Relaxed structures from a DFT study of the reaction AsH2* → AsH* + H* (decomposition of an adsorbed fragment; the group's H moves to a surface Si atom that is two bonds from its site, and its As atom bonds to a surface Ge atom that is two bonds from its site) at the two atoms of one dimer (Si-AsH2 and Si-H) on otherwise clean Si0.5Ge0.5(001)-2×1, strained to the lattice of Si (−2.0%)

They can include metastable forms and reference structures, such as a clean host or a free molecule. Learned potentials proposed many of the starting structures, and made any amorphous part.

A slab (AsGe55H35Si57), relaxed in r2SCAN+rVV10 with the first 64 atoms held:
148
Lattice="15.3748 0 0 0 15.3748 0 0 0 25" pbc="T T F"
H 1.922 0.803 6.033
H 5.766 0.766 6
H 9.609 0.803 6.033
H 13.453 0.766 6
H 1.922 3.04 6.033
H 9.609 3.04 6.033
H 5.766 3.078 6
H 13.453 3.078 6
H 1.922 4.647 6.033
H 5.766 4.647 6.033
H 9.609 4.61 6
H 13.453 4.61 6
H 1.922 6.884 6.033
H 5.766 6.884 6.033
H 9.609 6.921 6
H 13.453 6.921 6
H 1.922 8.453 6
H 5.766 8.453 6
H 9.609 8.453 6
H 13.453 8.491 6.033
H 13.453 10.728 6.033
H 1.922 10.765 6
H 5.766 10.765 6
H 9.609 10.765 6
H 1.922 12.335 6.033
H 5.766 12.335 6.033
H 9.609 12.297 6
H 13.453 12.335 6.033
H 1.922 14.571 6.033
H 5.766 14.571 6.033
H 9.609 14.609 6
H 13.453 14.571 6.033
Si 1.922 1.922 7.018
Ge 5.766 1.922 7.018
Si 9.609 1.922 7.018
Ge 13.453 1.922 7.018
Si 1.922 5.766 7.018
Si 5.766 5.766 7.018
Ge 9.609 5.766 7.018
Ge 13.453 5.766 7.018
Ge 1.922 9.609 7.018
Ge 5.766 9.609 7.018
Ge 9.609 9.609 7.018
Si 13.453 9.609 7.018
Si 1.922 13.453 7.018
Si 5.766 13.453 7.018
Ge 9.609 13.453 7.018
Si 13.453 13.453 7.018
Si 0 1.922 8.424
Ge 3.844 1.922 8.424
Si 7.687 1.922 8.424
Ge 11.531 1.922 8.424
Ge 0 5.766 8.424
Si 3.844 5.766 8.424
Ge 7.687 5.766 8.424
Ge 11.531 5.766 8.424
Ge 0 9.609 8.424
Si 3.844 9.609 8.424
Si 7.687 9.609 8.424
Si 11.531 9.609 8.424
Ge 0 13.453 8.424
Ge 3.844 13.453 8.424
Si 7.687 13.453 8.424
Si 11.531 13.453 8.424
Si 7.694 0.002 9.778
Si 15.345 0.028 9.807
Ge 7.629 3.818 9.842
Si 11.564 3.839 9.827
Ge 15.292 3.813 9.839
Si 3.853 3.87 9.788
Si 0.018 7.687 9.821
Ge 3.885 7.69 9.817
Ge 7.698 7.712 9.844
Ge 11.582 7.717 9.844
Ge 3.844 11.502 9.839
Si 7.67 11.53 9.79
Si 11.525 11.531 9.775
Si 15.338 11.533 9.821
Ge 3.873 0 9.867
Ge 11.581 15.343 9.863
Si 1.887 0.032 11.122
Ge 1.925 3.817 11.143
Si 1.93 7.721 11.129
Si 1.869 11.513 11.133
Si 9.6 11.526 11.104
Si 9.587 15.359 11.139
Ge 9.623 3.796 11.168
Si 9.645 7.717 11.17
Si 13.397 3.812 11.301
Ge 5.689 3.856 11.327
Ge 13.531 7.705 11.318
Ge 5.785 11.52 11.312
Ge 13.418 11.544 11.269
Ge 5.836 15.373 11.312
Si 13.511 15.372 11.307
Ge 5.79 7.704 11.353
Si 1.924 1.887 12.507
Si 9.589 1.857 12.527
Ge 1.923 5.8 12.521
Ge 9.602 5.779 12.527
Si 1.907 9.618 12.475
Si 9.569 9.631 12.472
Si 9.574 13.44 12.454
Ge 1.896 13.47 12.482
Si 13.431 1.911 12.691
Si 13.502 9.635 12.732
Si 13.478 13.468 12.719
Ge 5.711 1.92 12.805
Ge 13.515 5.726 12.767
Ge 5.792 5.773 12.839
Ge 5.771 13.449 12.814
Ge 5.778 9.624 12.854
Ge 0.045 2.036 14.022
Si 3.68 9.516 14.044
Ge 11.463 9.563 13.986
Si 0.105 9.704 14.01
Si 0.046 13.275 14.047
Ge 11.445 13.622 14
Si 3.675 1.786 14.069
Ge 11.454 1.825 14.052
Ge 7.766 2.005 14.137
Si 0.117 5.629 14.127
Ge 11.494 5.807 14.13
Si 7.857 9.695 14.072
Si 7.827 13.326 14.057
Si 3.721 13.622 14.084
Ge 7.831 5.719 14.178
Ge 3.761 5.948 14.181
Si 0.958 7.685 14.802
Ge 2.811 11.572 14.847
Si 8.697 15.333 14.835
Ge 2.818 3.847 14.912
Si 10.511 3.819 14.88
Ge 10.491 11.585 14.87
Ge 0.91 15.314 14.9
Si 10.764 7.728 15.327
Si 8.374 7.759 15.308
Si 0.512 11.488 15.533
Si 0.518 3.826 15.607
Si 3.154 7.803 15.603
Si 8.212 11.525 15.561
Ge 3.285 0.012 15.719
Ge 10.977 0.003 15.712
Ge 8.267 3.833 15.79
H 11.357 7.797 16.694
H 6.139 7.863 17.075
As 7.577 7.692 17.549
H 7.75 9.196 17.713

A slab (AsGe55H35Si57), relaxed in r2SCAN+rVV10 with the first 64 atoms held:
148
Lattice="15.3748 0 0 0 15.3748 0 0 0 25" pbc="T T F"
H 1.922 0.803 6.033
H 5.766 0.766 6
H 9.609 0.803 6.033
H 13.453 0.766 6
H 1.922 3.04 6.033
H 9.609 3.04 6.033
H 5.766 3.078 6
H 13.453 3.078 6
H 1.922 4.647 6.033
H 5.766 4.647 6.033
H 9.609 4.61 6
H 13.453 4.61 6
H 1.922 6.884 6.033
H 5.766 6.884 6.033
H 9.609 6.921 6
H 13.453 6.921 6
H 1.922 8.453 6
H 5.766 8.453 6
H 9.609 8.453 6
H 13.453 8.491 6.033
H 13.453 10.728 6.033
H 1.922 10.765 6
H 5.766 10.765 6
H 9.609 10.765 6
H 1.922 12.335 6.033
H 5.766 12.335 6.033
H 9.609 12.297 6
H 13.453 12.335 6.033
H 1.922 14.571 6.033
H 5.766 14.571 6.033
H 9.609 14.609 6
H 13.453 14.571 6.033
Si 1.922 1.922 7.018
Ge 5.766 1.922 7.018
Si 9.609 1.922 7.018
Ge 13.453 1.922 7.018
Si 1.922 5.766 7.018
Si 5.766 5.766 7.018
Ge 9.609 5.766 7.018
Ge 13.453 5.766 7.018
Ge 1.922 9.609 7.018
Ge 5.766 9.609 7.018
Ge 9.609 9.609 7.018
Si 13.453 9.609 7.018
Si 1.922 13.453 7.018
Si 5.766 13.453 7.018
Ge 9.609 13.453 7.018
Si 13.453 13.453 7.018
Si 0 1.922 8.424
Ge 3.844 1.922 8.424
Si 7.687 1.922 8.424
Ge 11.531 1.922 8.424
Ge 0 5.766 8.424
Si 3.844 5.766 8.424
Ge 7.687 5.766 8.424
Ge 11.531 5.766 8.424
Ge 0 9.609 8.424
Si 3.844 9.609 8.424
Si 7.687 9.609 8.424
Si 11.531 9.609 8.424
Ge 0 13.453 8.424
Ge 3.844 13.453 8.424
Si 7.687 13.453 8.424
Si 11.531 13.453 8.424
Si 7.666 0 9.79
Si 15.318 0.029 9.814
Ge 7.677 3.816 9.834
Si 11.604 3.845 9.83
Ge 15.33 3.816 9.845
Si 3.893 3.867 9.788
Ge 3.824 7.688 9.818
Ge 7.658 7.714 9.842
Ge 11.544 7.719 9.841
Si 15.343 7.686 9.825
Ge 3.879 11.504 9.834
Si 7.702 11.527 9.771
Si 11.562 11.532 9.778
Si 15.366 11.533 9.816
Ge 11.546 15.342 9.863
Ge 3.833 15.373 9.873
Si 1.848 0.028 11.148
Ge 1.979 3.814 11.144
Si 1.867 7.715 11.144
Si 1.907 11.511 11.118
Si 9.626 11.524 11.085
Ge 9.667 3.805 11.169
Si 9.596 7.724 11.163
Si 9.555 15.348 11.156
Si 13.466 0.007 11.302
Ge 5.749 3.839 11.313
Si 13.443 3.833 11.313
Ge 5.732 7.699 11.335
Ge 13.475 7.712 11.326
Ge 5.838 11.527 11.29
Ge 13.469 11.542 11.277
Ge 5.788 15.366 11.318
Si 1.923 1.895 12.524
Si 9.6 1.865 12.524
Ge 1.918 5.786 12.539
Ge 9.669 5.794 12.52
Si 1.906 9.629 12.468
Si 9.645 9.641 12.459
Ge 1.907 13.446 12.494
Si 9.593 13.411 12.46
Si 13.442 1.922 12.688
Si 13.498 13.482 12.707
Ge 5.721 1.918 12.814
Ge 13.479 5.744 12.793
Ge 5.75 5.765 12.807
Ge 5.75 9.625 12.813
Si 13.478 9.639 12.75
Ge 5.794 13.434 12.814
Ge 0.043 1.87 14.041
Si 0.099 9.548 14
Si 7.842 9.62 13.998
Si 3.675 9.705 14.036
Ge 11.45 9.677 14.03
Ge 11.471 13.323 13.986
Ge 7.79 1.775 14.12
Si 3.688 1.996 14.082
Ge 11.474 2.06 14.064
Si 0.092 5.913 14.123
Ge 7.8 5.852 14.118
Si 3.745 13.275 14.08
Si 7.842 13.544 14.074
Si 0.048 13.571 14.072
Ge 3.761 5.633 14.222
Ge 11.454 5.722 14.162
Si 2.801 7.697 14.818
Si 0.949 11.565 14.78
Si 8.782 11.573 14.825
Si 0.954 3.895 14.852
Ge 2.854 15.309 14.882
Ge 10.553 15.363 14.873
Ge 8.779 3.817 14.986
Si 10.884 7.738 15.295
Si 8.493 7.796 15.32
Si 0.575 7.768 15.518
Si 8.267 15.299 15.616
Ge 0.474 -0.001 15.691
Si 11.074 3.847 15.651
Ge 3.221 11.487 15.665
Ge 11.053 11.526 15.682
Ge 3.213 3.74 15.755
H 11.396 7.814 16.696
H 6.16 8.077 16.956
As 7.538 7.727 17.5
H 7.858 9.19 17.765

A slab (AsGe55H35Si57), relaxed in r2SCAN+rVV10 with the first 64 atoms held:
148
Lattice="15.3748 0 0 0 15.3748 0 0 0 25" pbc="T T F"
H 1.922 0.803 6.033
H 5.766 0.766 6
H 9.609 0.803 6.033
H 13.453 0.766 6
H 1.922 3.04 6.033
H 9.609 3.04 6.033
H 5.766 3.078 6
H 13.453 3.078 6
H 1.922 4.647 6.033
H 5.766 4.647 6.033
H 9.609 4.61 6
H 13.453 4.61 6
H 1.922 6.884 6.033
H 5.766 6.884 6.033
H 9.609 6.921 6
H 13.453 6.921 6
H 1.922 8.453 6
H 5.766 8.453 6
H 9.609 8.453 6
H 13.453 8.491 6.033
H 13.453 10.728 6.033
H 1.922 10.765 6
H 5.766 10.765 6
H 9.609 10.765 6
H 1.922 12.335 6.033
H 5.766 12.335 6.033
H 9.609 12.297 6
H 13.453 12.335 6.033
H 1.922 14.571 6.033
H 5.766 14.571 6.033
H 9.609 14.609 6
H 13.453 14.571 6.033
Si 1.922 1.922 7.018
Ge 5.766 1.922 7.018
Si 9.609 1.922 7.018
Ge 13.453 1.922 7.018
Si 1.922 5.766 7.018
Si 5.766 5.766 7.018
Ge 9.609 5.766 7.018
Ge 13.453 5.766 7.018
Ge 1.922 9.609 7.018
Ge 5.766 9.609 7.018
Ge 9.609 9.609 7.018
Si 13.453 9.609 7.018
Si 1.922 13.453 7.018
Si 5.766 13.453 7.018
Ge 9.609 13.453 7.018
Si 13.453 13.453 7.018
Si 0 1.922 8.424
Ge 3.844 1.922 8.424
Si 7.687 1.922 8.424
Ge 11.531 1.922 8.424
Ge 0 5.766 8.424
Si 3.844 5.766 8.424
Ge 7.687 5.766 8.424
Ge 11.531 5.766 8.424
Ge 0 9.609 8.424
Si 3.844 9.609 8.424
Si 7.687 9.609 8.424
Si 11.531 9.609 8.424
Ge 0 13.453 8.424
Ge 3.844 13.453 8.424
Si 7.687 13.453 8.424
Si 11.531 13.453 8.424
Si 7.666 0 9.79
Si 15.318 0.029 9.814
Ge 7.677 3.815 9.834
Si 11.603 3.844 9.83
Ge 15.33 3.815 9.845
Si 3.894 3.867 9.788
Ge 3.824 7.688 9.818
Ge 7.658 7.714 9.842
Ge 11.544 7.719 9.841
Si 15.343 7.687 9.825
Ge 3.879 11.504 9.834
Si 7.702 11.527 9.772
Si 11.562 11.532 9.778
Si 15.366 11.533 9.816
Ge 3.833 -0.001 9.873
Ge 11.545 15.343 9.863
Si 1.848 0.029 11.147
Ge 1.979 3.814 11.144
Si 1.867 7.718 11.144
Si 1.908 11.513 11.118
Si 9.626 11.523 11.086
Ge 9.667 3.806 11.17
Si 9.596 7.724 11.163
Si 9.555 15.349 11.156
Si 13.466 0.006 11.302
Ge 5.75 3.839 11.313
Si 13.443 3.831 11.313
Ge 5.732 7.699 11.335
Ge 13.475 7.712 11.325
Ge 5.839 11.527 11.291
Ge 13.469 11.542 11.277
Ge 5.789 15.367 11.318
Si 1.923 1.896 12.525
Si 9.599 1.866 12.525
Ge 1.919 5.788 12.536
Ge 9.668 5.795 12.521
Si 1.907 9.632 12.468
Si 9.645 9.64 12.46
Ge 1.907 13.448 12.493
Si 9.593 13.411 12.458
Si 13.441 1.921 12.688
Si 13.498 13.48 12.707
Ge 5.722 1.918 12.815
Ge 13.479 5.742 12.79
Ge 5.752 5.766 12.806
Ge 5.752 9.625 12.813
Si 13.479 9.639 12.75
Ge 5.794 13.435 12.813
Ge 0.041 1.861 14.043
Si 0.099 9.544 14
Si 7.843 9.618 14
Si 3.676 9.705 14.037
Ge 11.45 9.678 14.03
Ge 11.47 13.324 13.984
Ge 7.79 1.775 14.122
Si 3.689 1.997 14.083
Ge 11.474 2.06 14.065
Si 0.094 5.904 14.117
Ge 7.8 5.853 14.121
Si 3.745 13.278 14.078
Si 7.843 13.543 14.073
Si 0.049 13.566 14.07
Ge 3.762 5.637 14.219
Ge 11.456 5.721 14.16
Si 0.956 3.886 14.849
Si 2.805 7.697 14.82
Si 0.95 11.559 14.779
Si 8.781 11.573 14.824
Ge 2.856 15.311 14.885
Ge 10.554 15.363 14.874
Ge 8.778 3.816 14.988
Si 10.888 7.737 15.292
Si 8.497 7.795 15.323
Si 0.576 7.761 15.511
Si 11.075 3.849 15.65
Si 8.268 15.298 15.616
Ge 3.222 11.49 15.662
Ge 11.051 11.527 15.681
Ge 0.475 15.366 15.692
Ge 3.216 3.743 15.752
H 11.4 7.812 16.693
H 6.234 8.257 17.036
As 7.583 7.747 17.522
H 8.062 9.158 17.821

A slab (AsGe55H37Si57), relaxed in r2SCAN+rVV10 with the first 64 atoms held:
150
Lattice="15.3748 0 0 0 15.3748 0 0 0 25" pbc="T T F"
H 1.922 0.803 6.033
H 5.766 0.766 6
H 9.609 0.803 6.033
H 13.453 0.766 6
H 1.922 3.04 6.033
H 9.609 3.04 6.033
H 5.766 3.078 6
H 13.453 3.078 6
H 1.922 4.647 6.033
H 5.766 4.647 6.033
H 9.609 4.61 6
H 13.453 4.61 6
H 1.922 6.884 6.033
H 5.766 6.884 6.033
H 9.609 6.921 6
H 13.453 6.921 6
H 1.922 8.453 6
H 5.766 8.453 6
H 9.609 8.453 6
H 13.453 8.491 6.033
H 13.453 10.728 6.033
H 1.922 10.765 6
H 5.766 10.765 6
H 9.609 10.765 6
H 1.922 12.335 6.033
H 5.766 12.335 6.033
H 9.609 12.297 6
H 13.453 12.335 6.033
H 1.922 14.571 6.033
H 5.766 14.571 6.033
H 9.609 14.609 6
H 13.453 14.571 6.033
Si 1.922 1.922 7.018
Ge 5.766 1.922 7.018
Si 9.609 1.922 7.018
Ge 13.453 1.922 7.018
Si 1.922 5.766 7.018
Si 5.766 5.766 7.018
Ge 9.609 5.766 7.018
Ge 13.453 5.766 7.018
Ge 1.922 9.609 7.018
Ge 5.766 9.609 7.018
Ge 9.609 9.609 7.018
Si 13.453 9.609 7.018
Si 1.922 13.453 7.018
Si 5.766 13.453 7.018
Ge 9.609 13.453 7.018
Si 13.453 13.453 7.018
Si 0 1.922 8.424
Ge 3.844 1.922 8.424
Si 7.687 1.922 8.424
Ge 11.531 1.922 8.424
Ge 0 5.766 8.424
Si 3.844 5.766 8.424
Ge 7.687 5.766 8.424
Ge 11.531 5.766 8.424
Ge 0 9.609 8.424
Si 3.844 9.609 8.424
Si 7.687 9.609 8.424
Si 11.531 9.609 8.424
Ge 0 13.453 8.424
Ge 3.844 13.453 8.424
Si 7.687 13.453 8.424
Si 11.531 13.453 8.424
Si 7.669 0.004 9.804
Si 15.313 0.03 9.814
Ge 7.67 3.812 9.826
Si 11.627 3.829 9.803
Ge 15.34 3.813 9.844
Si 3.887 3.859 9.776
Ge 3.828 7.696 9.808
Ge 7.671 7.717 9.842
Ge 11.57 7.736 9.821
Si 15.361 7.689 9.818
Ge 3.882 11.5 9.845
Si 7.693 11.523 9.783
Si 11.527 11.522 9.799
Si 15.354 11.532 9.822
Ge 3.84 0.001 9.882
Ge 11.518 15.353 9.88
Si 1.845 0.026 11.146
Ge 1.985 3.815 11.149
Ge 9.69 3.753 11.105
Si 1.879 7.714 11.142
Si 9.635 7.769 11.133
Si 1.9 11.513 11.119
Si 9.591 11.496 11.137
Si 9.534 0.004 11.215
Si 13.455 0.01 11.299
Ge 5.731 3.813 11.294
Si 13.449 3.821 11.301
Ge 5.729 7.722 11.318
Ge 13.495 7.719 11.305
Ge 5.839 11.514 11.322
Ge 13.445 11.538 11.284
Ge 5.796 15.369 11.343
Ge 9.777 5.782 12.325
Si 1.91 1.893 12.521
Ge 1.953 5.79 12.545
Si 1.896 9.627 12.464
Ge 1.895 13.448 12.498
Si 9.536 13.413 12.468
Si 9.526 1.921 12.596
Si 9.552 9.603 12.552
Si 13.43 1.922 12.694
Ge 13.537 5.745 12.748
Ge 5.735 5.763 12.723
Si 13.49 13.485 12.706
Si 13.474 9.627 12.754
Ge 5.791 13.434 12.835
Ge 5.73 1.924 12.852
Ge 5.771 9.603 12.861
Ge 7.9 5.778 13.741
Ge 11.441 13.409 13.95
Ge 0.034 1.867 14.045
Ge 11.49 5.783 14.037
Si 0.096 9.537 14.004
Ge 11.433 9.578 14.027
Si 3.666 9.695 14.025
Si 3.674 1.987 14.076
Ge 11.447 2.005 14.06
Si 0.119 5.914 14.117
Si 3.734 13.268 14.084
Si 7.844 13.475 14.091
Si 0.036 13.571 14.078
Ge 3.808 5.632 14.232
Si 7.802 9.539 14.181
Ge 7.758 1.912 14.261
Si 0.963 3.891 14.846
Si 2.811 7.685 14.813
Si 0.938 11.56 14.779
Ge 2.844 15.301 14.889
Ge 10.446 15.373 14.926
Si 10.823 3.921 15.323
Si 8.422 7.486 15.286
Si 10.806 7.664 15.292
Si 8.365 11.529 15.313
Ge 10.799 11.519 15.328
Ge 8.395 4.087 15.384
Si 0.583 7.761 15.527
Si 8.184 15.295 15.606
Ge 3.22 3.733 15.748
Ge 3.207 11.474 15.66
Ge 0.463 15.372 15.695
H 6.329 5.897 16.61
H 11.446 3.903 16.678
H 11.369 7.669 16.674
H 7.851 11.571 16.713
H 11.432 11.581 16.724
As 7.773 5.919 17.112

A slab (AsGe55H35Si57), relaxed in r2SCAN+rVV10 with the first 64 atoms held:
148
Lattice="15.3748 0 0 0 15.3748 0 0 0 25" pbc="T T F"
H 1.922 0.803 6.033
H 5.766 0.766 6
H 9.609 0.803 6.033
H 13.453 0.766 6
H 1.922 3.04 6.033
H 9.609 3.04 6.033
H 5.766 3.078 6
H 13.453 3.078 6
H 1.922 4.647 6.033
H 5.766 4.647 6.033
H 9.609 4.61 6
H 13.453 4.61 6
H 1.922 6.884 6.033
H 5.766 6.884 6.033
H 9.609 6.921 6
H 13.453 6.921 6
H 1.922 8.453 6
H 5.766 8.453 6
H 9.609 8.453 6
H 13.453 8.491 6.033
H 13.453 10.728 6.033
H 1.922 10.765 6
H 5.766 10.765 6
H 9.609 10.765 6
H 1.922 12.335 6.033
H 5.766 12.335 6.033
H 9.609 12.297 6
H 13.453 12.335 6.033
H 1.922 14.571 6.033
H 5.766 14.571 6.033
H 9.609 14.609 6
H 13.453 14.571 6.033
Si 1.922 1.922 7.018
Ge 5.766 1.922 7.018
Si 9.609 1.922 7.018
Ge 13.453 1.922 7.018
Si 1.922 5.766 7.018
Si 5.766 5.766 7.018
Ge 9.609 5.766 7.018
Ge 13.453 5.766 7.018
Ge 1.922 9.609 7.018
Ge 5.766 9.609 7.018
Ge 9.609 9.609 7.018
Si 13.453 9.609 7.018
Si 1.922 13.453 7.018
Si 5.766 13.453 7.018
Ge 9.609 13.453 7.018
Si 13.453 13.453 7.018
Si 0 1.922 8.424
Ge 3.844 1.922 8.424
Si 7.687 1.922 8.424
Ge 11.531 1.922 8.424
Ge 0 5.766 8.424
Si 3.844 5.766 8.424
Ge 7.687 5.766 8.424
Ge 11.531 5.766 8.424
Ge 0 9.609 8.424
Si 3.844 9.609 8.424
Si 7.687 9.609 8.424
Si 11.531 9.609 8.424
Ge 0 13.453 8.424
Ge 3.844 13.453 8.424
Si 7.687 13.453 8.424
Si 11.531 13.453 8.424
Si 7.668 0.003 9.802
Si 15.313 0.03 9.813
Ge 7.672 3.812 9.829
Si 11.627 3.828 9.804
Ge 15.342 3.813 9.844
Si 3.888 3.859 9.776
Ge 3.826 7.696 9.805
Ge 7.67 7.718 9.842
Ge 11.569 7.737 9.821
Si 15.361 7.688 9.817
Ge 3.882 11.5 9.845
Si 7.693 11.524 9.786
Si 11.527 11.522 9.8
Si 15.354 11.531 9.821
Ge 3.838 0.001 9.881
Ge 11.515 15.352 9.882
Si 1.844 0.027 11.144
Ge 9.694 3.748 11.112
Ge 1.986 3.815 11.148
Si 1.878 7.714 11.141
Si 9.634 7.772 11.135
Si 1.9 11.513 11.118
Si 9.593 11.498 11.143
Si 9.53 0.004 11.217
Si 13.454 0.01 11.296
Ge 5.731 3.812 11.295
Si 13.451 3.821 11.3
Ge 5.725 7.723 11.313
Ge 13.495 7.717 11.303
Ge 5.839 11.514 11.324
Ge 13.446 11.538 11.282
Ge 5.794 15.37 11.339
Ge 9.778 5.78 12.325
Si 1.91 1.893 12.521
Ge 1.952 5.79 12.544
Si 1.894 9.628 12.463
Ge 1.894 13.448 12.496
Si 9.527 13.413 12.477
Si 9.521 1.919 12.606
Si 9.547 9.609 12.56
Si 13.435 1.922 12.691
Ge 13.538 5.743 12.747
Ge 5.732 5.765 12.72
Si 13.492 13.485 12.702
Si 13.476 9.625 12.75
Ge 5.786 13.437 12.834
Ge 5.728 1.923 12.852
Ge 5.767 9.6 12.86
Ge 7.897 5.784 13.737
Ge 0.034 1.865 14.045
Ge 11.497 5.777 14.044
Si 0.095 9.535 14.004
Ge 11.442 9.571 14.029
Si 3.663 9.695 14.024
Ge 11.449 13.401 13.95
Si 3.673 1.986 14.076
Ge 11.458 2.009 14.063
Si 0.119 5.912 14.116
Si 3.731 13.268 14.082
Si 7.832 13.483 14.094
Si 0.036 13.57 14.076
Ge 3.806 5.632 14.231
Si 7.794 9.535 14.184
Ge 7.75 1.903 14.267
Si 0.961 3.889 14.848
Si 2.808 7.684 14.812
Si 0.934 11.559 14.779
Ge 2.842 15.301 14.889
Ge 10.454 15.372 14.912
Si 10.81 3.914 15.31
Si 8.423 7.485 15.289
Si 10.808 7.659 15.293
Si 8.339 11.532 15.309
Ge 10.792 11.516 15.333
Ge 8.381 4.086 15.381
Si 0.58 7.759 15.528
Si 8.191 15.294 15.614
Ge 3.219 3.732 15.747
Ge 3.204 11.474 15.658
Ge 0.461 15.371 15.696
H 6.323 5.903 16.601
H 11.371 7.671 16.674
H 7.824 11.57 16.708
As 7.765 5.916 17.11

A slab (AsGe55H35Si57), relaxed in r2SCAN+rVV10 with the first 64 atoms held:
148
Lattice="15.3748 0 0 0 15.3748 0 0 0 25" pbc="T T F"
H 1.922 0.803 6.033
H 5.766 0.766 6
H 9.609 0.803 6.033
H 13.453 0.766 6
H 1.922 3.04 6.033
H 9.609 3.04 6.033
H 5.766 3.078 6
H 13.453 3.078 6
H 1.922 4.647 6.033
H 5.766 4.647 6.033
H 9.609 4.61 6
H 13.453 4.61 6
H 1.922 6.884 6.033
H 5.766 6.884 6.033
H 9.609 6.921 6
H 13.453 6.921 6
H 1.922 8.453 6
H 5.766 8.453 6
H 9.609 8.453 6
H 13.453 8.491 6.033
H 13.453 10.728 6.033
H 1.922 10.765 6
H 5.766 10.765 6
H 9.609 10.765 6
H 1.922 12.335 6.033
H 5.766 12.335 6.033
H 9.609 12.297 6
H 13.453 12.335 6.033
H 1.922 14.571 6.033
H 5.766 14.571 6.033
H 9.609 14.609 6
H 13.453 14.571 6.033
Si 1.922 1.922 7.018
Ge 5.766 1.922 7.018
Si 9.609 1.922 7.018
Ge 13.453 1.922 7.018
Si 1.922 5.766 7.018
Si 5.766 5.766 7.018
Ge 9.609 5.766 7.018
Ge 13.453 5.766 7.018
Ge 1.922 9.609 7.018
Ge 5.766 9.609 7.018
Ge 9.609 9.609 7.018
Si 13.453 9.609 7.018
Si 1.922 13.453 7.018
Si 5.766 13.453 7.018
Ge 9.609 13.453 7.018
Si 13.453 13.453 7.018
Si 0 1.922 8.424
Ge 3.844 1.922 8.424
Si 7.687 1.922 8.424
Ge 11.531 1.922 8.424
Ge 0 5.766 8.424
Si 3.844 5.766 8.424
Ge 7.687 5.766 8.424
Ge 11.531 5.766 8.424
Ge 0 9.609 8.424
Si 3.844 9.609 8.424
Si 7.687 9.609 8.424
Si 11.531 9.609 8.424
Ge 0 13.453 8.424
Ge 3.844 13.453 8.424
Si 7.687 13.453 8.424
Si 11.531 13.453 8.424
Si 7.676 0 9.802
Si 15.317 0.028 9.811
Ge 15.322 3.821 9.84
Si 3.887 3.875 9.788
Ge 3.831 7.682 9.815
Ge 7.668 7.709 9.844
Ge 11.573 7.7 9.822
Si 15.357 7.686 9.82
Ge 3.865 11.508 9.817
Si 7.694 11.535 9.765
Si 11.585 11.548 9.758
Si 15.373 11.534 9.81
Ge 7.664 3.808 9.858
Si 11.56 3.839 9.868
Ge 11.529 15.337 9.876
Ge 3.843 15.372 9.881
Si 9.648 11.542 11.031
Si 1.849 0.028 11.144
Ge 1.968 3.818 11.14
Si 1.876 7.717 11.144
Si 9.634 7.667 11.125
Si 1.909 11.51 11.117
Si 9.546 15.309 11.206
Si 13.461 0.005 11.297
Ge 9.619 3.824 11.269
Ge 5.73 3.881 11.33
Si 13.432 3.864 11.305
Ge 5.733 7.679 11.33
Ge 13.493 7.722 11.311
Ge 5.812 11.527 11.258
Ge 13.482 11.543 11.264
Ge 5.805 15.364 11.338
Si 9.735 9.628 12.292
Si 1.912 1.897 12.515
Ge 1.905 5.787 12.537
Si 1.925 9.63 12.471
Ge 1.891 13.447 12.49
Si 9.536 13.363 12.518
Si 9.572 1.783 12.637
Ge 9.567 5.835 12.626
Si 13.472 1.946 12.651
Si 13.492 9.644 12.733
Si 13.496 13.474 12.7
Ge 5.681 1.941 12.8
Ge 13.459 5.774 12.797
Ge 5.753 9.625 12.756
Ge 5.767 13.408 12.815
Ge 5.794 5.792 12.87
Si 7.938 9.656 13.69
Ge 0.043 1.884 14.035
Ge 11.538 2.138 14.036
Si 0.107 9.557 13.988
Si 3.704 9.705 14.033
Ge 11.447 9.739 13.957
Ge 11.47 13.29 13.972
Si 3.664 2.007 14.082
Si 0.078 5.933 14.125
Si 7.767 13.237 14.145
Si 3.723 13.266 14.076
Si 0.039 13.573 14.07
Ge 7.682 2.11 14.193
Ge 3.755 5.641 14.208
Ge 11.432 5.862 14.167
Ge 7.782 5.856 14.316
Ge 10.787 0.027 14.847
Si 0.945 3.915 14.846
Si 2.803 7.705 14.811
Si 0.947 11.569 14.781
Ge 2.849 15.31 14.875
Si 8.422 15.365 14.857
Si 10.804 7.872 15.283
Si 8.414 8.033 15.268
Si 8.522 11.26 15.26
Si 10.783 3.939 15.393
Si 0.578 7.787 15.517
Ge 0.467 0.007 15.68
Ge 3.222 11.482 15.665
Ge 10.986 11.497 15.652
Ge 3.202 3.756 15.751
Ge 8.317 3.912 15.78
H 6.27 9.683 16.381
H 11.516 3.81 16.686
H 11.363 7.967 16.663
As 7.672 9.678 16.995
